gallium oxide (Cc, no. 9) by DFT (LDA) -> mean radius of the first coordination shell around the oxygen site 1.867 angstrom
MnPO3 (C2/m, no. 12) by rev-vdW-DF2 -> mean radius of the first coordination shell around the oxygen site 1.562 angstrom
alpha-Ga4GeO8 by PBE+D3(BJ) -> mean radius of the first coordination shell around the oxygen site 1.941 angstrom
Cu2BiSbO4 (P2_1/m, no. 11) by PBE+D3(BJ) -> mean radius of the first coordination shell around the oxygen site 2.082 angstrom